compound & symmetry & system & method & result \\
\hline
TiNbAl₆ & #12 & neutral missing Al atom (v_Al) (next to 8 Al, 2 Nb and 2 Ti), 24-atom cell, from the pure elements & r2SCAN & E_form 2.58 eV \\
V₄AlC₂P & #187 & Si incorporated on the C sublattice (Si_C), 1 in 8 & r2SCAN & lattice constant a 3.030 Å; c 11.94 Å; mean dopant–neighbour distance over the 6 closest atoms 2.230 Å; ΔV_atom/V_atom 3.596 % \\
TiHfTaSe₆ & #8 & - & r²SCAN+D3(BJ) & average layer spacing d_avg 6.169 Å \\
ScIrAu2 & P4/mmm & Ti substituting for Sc, 1 in 8 & PBEsol & energy of substitution 1.19 eV \\